First-principles data

[MACE-MPA-0 (machine-learned potential)] SrTlO2Br (P21/m): formation energy = -1.73 eV per atom
[SevenNet-0+D3(BJ) (machine-learned potential)] H2Al2TeSeO10 (C2): formation energy = -1.54 eV per atom
[hybrid DFT (HSE06)] Ni9Ga3BC2 (P-3m1): formation energy = -0.14 eV per atom
[DFT (r2SCAN)] AgPdAuSn4 (P2/m): formation energy = -0.15 eV per atom
[PET-OMat-S (machine-learned potential)] YNi6Ge6 (P6/mmm): formation energy = -0.39 eV per atom
[PET-OMat-S (machine-learned potential)] SnPt3S2Se6 (Pm) (remark: doubtful: it includes the strain energy of another functional's geometry): formation energy = -0.36 eV per atom
[DFT-PBEsol] Sc2Ni3Si (P6_3/mmc): formation energy = -0.78 eV per atom
[vdW-DF-C09] CaZr4Zn5 (P4/mmm) (remark: doubtful: it includes the strain energy of another functional's geometry): formation energy = -0.25 eV per atom
[PET-OMat-S (machine-learned potential)] CrB-type YGe: formation energy = -0.90 eV per atom
[hybrid DFT (HSE06)] Mg2NbPd3 (P4/mmm) (remark: doubtful: it includes the strain energy of another functional's geometry): formation energy = -0.67 eV per atom
[PET-OMat-S (machine-learned potential)] Ta4Nb4Co (I4/mmm): formation energy = 0.00 eV per atom
[DFT (r2SCAN)] GdCoC2 (Cc): formation energy = -0.41 eV per atom
[DFT-PBEsol] Au6CuAgSn6 (R3): formation energy = -0.09 eV per atom
[r2SCAN-L] CaScAuTe3 (P2_1/m) (remark: doubtful: it includes the strain energy of another functional's geometry): formation energy = -1.14 eV per atom
[mBEEF] FePt2Zn (P4/mmm) (remark: doubtful: it includes the strain energy of another functional's geometry): formation energy = -0.50 eV per atom
[DFT (r2SCAN)] BaSrNiSbO6 (F-43m): formation energy = -2.14 eV per atom
[SG4] Al2AsN (Cm): formation energy = -0.69 eV per atom
[DFT-PBEsol] WAlO4 (C2/m): formation energy = -2.55 eV per atom
[DFT (r2SCAN)] Mo3CP (Cmcm): formation energy = -0.28 eV per atom
[optB88-vdW] Hf3ZrPd2 (P4mm) (remark: doubtful: it includes the strain energy of another functional's geometry): formation energy = -0.53 eV per atom
[DFT (r2SCAN)] SrCa5Pt3Li3 (Cm): formation energy = -0.53 eV per atom
[r2SCAN+rVV10] NbVO5 (Pnma): formation energy = -2.72 eV per atom
[N12] La2Ru3Ni (R-3m): formation energy = -0.22 eV per atom
[DFT-PBEsol] GdRu4Sn6 (I-42m): formation energy = -0.35 eV per atom